{"compound": "a-SiO2 surface at a coverage of 4.1 OH/nm²", "system": "band of the antisymmetric Si-O stretch of O bonded to two Si (one mode per cell) at the reacting site after the step O-H* + Si2Cl6 → O-Si(SiCl3)Cl2* + HCl (SiCl3 = trichlorosilyl), cell area 1.5 nm²", "method": "rev-vdW-DF2", "remark": "not checked against measurements; one small patch, and a learned potential made the glass; the product may have lower forms", "infrared intensity (per cell, field normal to the surface) [km/mol]": 310}
{"compound": "hydroxylated m-HfO2(-111) surface (OH coverage: 2.3 nm⁻² terminal, 2.3 nm⁻² bridging)", "system": "band of the bend of OH bonded to two Hf (the lower in wavenumber of 2 such; one mode per cell) at the reacting site before the step Mo(CO)6 → Mo(CO)5* + CO, cell area 1.3 nm²", "method": "r2SCAN+rVV10", "remark": "not checked against measurements", "infrared intensity (per cell, field normal to the surface) [km/mol]": 37}
{"compound": "H-passivated Ge(100)-2×1 surface made up of H–Ge–Ge–H dimers", "system": "band of the bend of GeH bonded to three Ge (8 modes per cell) at the reacting site before the step Ge-H* + Hf(NMe2)4 → Ge-Hf(NMe2)3* + HNMe2, cell area 1.3 nm²", "method": "r2SCAN+rVV10", "remark": "not checked against measurements; this method's intensities are noisy on Si and Ge, and weak ones by twofold or more", "infrared intensity (per cell, field normal to the surface) [km/mol]": 1.7}
{"compound": "otherwise H-covered Si(110)", "system": "band of the antisymmetric deformation of SiH3 bonded to Ge (2 modes per cell) at the reacting site after the step SiH4(g) → SiH3* + H* (at two bonded surface atoms (bare Ge and bare Ge)), 1.3 nm² cell", "method": "DFT-PBEsol", "remark": "not checked against measurements; the product may have lower forms", "infrared intensity (per cell, field normal to the surface) [km/mol]": 3.2}
{"compound": "Si3N4 (amorphous, surface NH2: 4.3 nm⁻², surface NH: 4.3 nm⁻²)", "system": "band of the scissor of NH2 bonded to Si (5 modes per cell), cell area 1.2 nm²", "method": "DFT-PBEsol", "remark": "not checked against measurements; one small patch, and a learned potential made the glass", "infrared intensity (per cell, field normal to the surface) [km/mol]": 120}
{"compound": "AlN(10-10), with one NH2 on each top Al and one H on each top N", "system": "band of the N-H stretch of hydrogen-bonded NH bonded to three Al (one mode per cell) at the reacting site after the step N-H* + Hf(NEtMe)4 → N-Hf(NEtMe)3* + HNEtMe, 0.9 nm² cell", "method": "rev-vdW-DF2", "remark": "not checked against measurements; the product may have lower forms", "infrared intensity (per cell, field normal to the surface) [km/mol]": 22}
{"compound": "hydroxylated α-Al2O3(0001) (15.3 bridging OH/nm²)", "system": "band of the antisymmetric C-H stretch of CH3 bonded to Si (6 modes per cell) at the reacting site after the step O-H* + SiMe3Cl → O-SiMe3* + HCl, cell area 1.4 nm²", "method": "DFT-PBEsol", "remark": "not checked against measurements; the product may have lower forms", "infrared intensity (per cell, field normal to the surface) [km/mol]": 16}